Relaxed structures from a DFT study of atomic N adsorbed on bare Au(111)

They can include metastable forms and reference structures, such as a clean host or a free molecule. Learned potentials proposed many of the starting structures, and made any amorphous part.

A slab (Au64N), relaxed in rev-vdW-DF2 with the first 32 atoms held:
65
Lattice="11.688 0 0 -5.844 10.1221 0 0 0 24.1872" pbc="T T F"
Au 0 1.687 5.039
Au 2.922 1.687 5.039
Au 5.844 1.687 5.039
Au 8.766 1.687 5.039
Au -1.461 4.218 5.039
Au 1.461 4.218 5.039
Au 4.383 4.218 5.039
Au 7.305 4.218 5.039
Au -2.922 6.748 5.039
Au 0 6.748 5.039
Au 2.922 6.748 5.039
Au 5.844 6.748 5.039
Au -4.383 9.279 5.039
Au -1.461 9.279 5.039
Au 1.461 9.279 5.039
Au 4.383 9.279 5.039
Au 1.461 0.844 7.424
Au 4.383 0.844 7.424
Au 7.304 0.844 7.424
Au 10.227 0.844 7.424
Au 0 3.374 7.424
Au 2.922 3.374 7.424
Au 5.844 3.374 7.424
Au 8.766 3.374 7.424
Au -1.461 5.905 7.424
Au 1.461 5.905 7.424
Au 4.383 5.905 7.424
Au 7.304 5.905 7.424
Au -2.922 8.435 7.424
Au 0 8.435 7.424
Au 2.922 8.435 7.424
Au 5.844 8.435 7.424
Au 2.88 0.012 9.826
Au 5.781 0.025 9.816
Au 8.722 0.034 9.769
Au 11.664 0.014 9.824
Au 1.413 2.55 9.778
Au 4.342 2.554 9.782
Au 7.269 2.551 9.771
Au 10.176 2.552 9.769
Au -0.058 5.088 9.776
Au 2.871 5.09 9.785
Au 5.803 5.085 9.782
Au 8.713 5.103 9.816
Au -1.522 7.627 9.817
Au 1.409 7.628 9.776
Au 4.342 7.623 9.777
Au 7.274 7.622 9.826
Au -0.028 6.764 12.136
Au 8.696 1.727 12.209
Au -0.101 1.757 12.187
Au 2.853 1.798 12.153
Au 5.801 1.762 12.175
Au -1.524 4.218 12.182
Au 7.218 4.217 12.175
Au 1.382 4.261 12.191
Au 4.303 4.263 12.18
Au 2.844 6.795 12.191
Au 5.713 6.752 12.153
Au 1.429 9.333 12.182
Au 4.272 9.331 12.187
Au -3.012 6.644 12.279
Au -4.571 9.387 12.289
Au -1.416 9.408 12.279
N -2.99 8.474 13.216

A slab (Au64N), relaxed in vdW-DF2 with the first 32 atoms held:
65
Lattice="12.3119 0 0 -6.1559 10.6624 0 0 0 25.4784" pbc="T T F"
Au 0 1.777 5.308
Au 3.078 1.777 5.308
Au 6.156 1.777 5.308
Au 9.234 1.777 5.308
Au -1.539 4.443 5.308
Au 1.539 4.443 5.308
Au 4.617 4.443 5.308
Au 7.694 4.443 5.308
Au -3.078 7.109 5.308
Au 0 7.109 5.308
Au 3.078 7.109 5.308
Au 6.156 7.109 5.308
Au -4.617 9.774 5.308
Au -1.539 9.774 5.308
Au 1.539 9.774 5.308
Au 4.617 9.774 5.308
Au 1.539 0.889 7.821
Au 4.617 0.889 7.821
Au 7.694 0.889 7.821
Au 10.773 0.889 7.821
Au 0 3.554 7.821
Au 3.078 3.554 7.821
Au 6.156 3.554 7.821
Au 9.234 3.554 7.821
Au -1.539 6.22 7.821
Au 1.539 6.22 7.821
Au 4.617 6.22 7.821
Au 7.694 6.22 7.821
Au -3.078 8.886 7.821
Au 0 8.886 7.821
Au 3.078 8.886 7.821
Au 6.156 8.886 7.821
Au 9.187 0.046 10.279
Au 1.479 2.681 10.282
Au 4.582 2.68 10.296
Au 7.663 2.684 10.286
Au 10.71 2.683 10.279
Au -0.072 5.352 10.282
Au 3.027 5.361 10.293
Au 6.127 5.354 10.296
Au 1.485 8.048 10.283
Au 4.574 8.041 10.282
Au 3.036 0.005 10.354
Au 6.066 0.013 10.366
Au 9.178 5.403 10.366
Au -1.6 8.032 10.35
Au 7.67 8.031 10.354
Au -6.147 10.657 10.379
Au 6.127 1.846 12.849
Au 2.985 1.973 12.789
Au 7.621 4.434 12.848
Au 4.546 4.484 12.827
Au 0.035 7.088 12.768
Au 5.94 7.091 12.789
Au -0.128 1.847 12.872
Au 9.166 1.816 12.917
Au -1.621 4.442 12.869
Au 1.434 4.486 12.87
Au 2.988 7.177 12.87
Au 1.498 9.845 12.869
Au 4.493 9.849 12.872
Au -3.202 6.981 13.018
Au -1.491 9.945 13.018
Au -4.848 9.907 13.05
N -3.154 8.929 13.834

A slab (Au64N), relaxed in RPBE with the first 32 atoms held:
65
Lattice="11.8724 0 0 -5.9362 10.2818 0 0 0 24.5688" pbc="T T F"
Au 0 1.714 5.119
Au 2.968 1.714 5.119
Au 5.936 1.714 5.119
Au 8.904 1.714 5.119
Au -1.484 4.284 5.119
Au 1.484 4.284 5.119
Au 4.452 4.284 5.119
Au 7.42 4.284 5.119
Au -2.968 6.855 5.119
Au 0 6.855 5.119
Au 2.968 6.855 5.119
Au 5.936 6.855 5.119
Au -4.452 9.425 5.119
Au -1.484 9.425 5.119
Au 1.484 9.425 5.119
Au 4.452 9.425 5.119
Au 1.484 0.857 7.542
Au 4.452 0.857 7.542
Au 7.42 0.857 7.542
Au 10.389 0.857 7.542
Au 0 3.427 7.542
Au 2.968 3.427 7.542
Au 5.936 3.427 7.542
Au 8.904 3.427 7.542
Au -1.484 5.998 7.542
Au 1.484 5.998 7.542
Au 4.452 5.998 7.542
Au 7.42 5.998 7.542
Au -2.968 8.568 7.542
Au 0 8.568 7.542
Au 2.968 8.568 7.542
Au 5.936 8.568 7.542
Au 8.86 0.036 9.916
Au 1.435 2.588 9.924
Au 4.413 2.592 9.93
Au 7.385 2.59 9.92
Au 10.335 2.591 9.916
Au -0.06 5.167 9.923
Au 2.918 5.169 9.932
Au 5.898 5.164 9.93
Au 4.412 7.745 9.924
Au 1.432 7.75 9.923
Au 2.927 0.011 9.975
Au 5.864 0.021 9.978
Au 11.86 0.007 9.987
Au 8.85 5.192 9.978
Au -1.543 7.746 9.966
Au 7.391 7.741 9.975
Au 2.9 1.843 12.334
Au 5.79 6.848 12.334
Au -0.008 6.859 12.315
Au -0.102 1.78 12.374
Au 5.895 1.784 12.364
Au 8.835 1.753 12.402
Au -1.55 4.285 12.371
Au 1.403 4.324 12.38
Au 4.377 4.327 12.367
Au 7.339 4.284 12.364
Au 2.892 6.904 12.38
Au 1.45 9.482 12.371
Au 4.344 9.48 12.374
Au -3.06 6.758 12.494
Au -4.634 9.529 12.505
Au -1.446 9.552 12.494
N -3.036 8.607 13.43
